Within r2SCAN, yttrium platinum selenide (Y6PtSe5) (C2/m, #12) is found to have a real part of the relative permittivity at 633 nm of -1.0 and an ε2 at 633 nm of 8.0.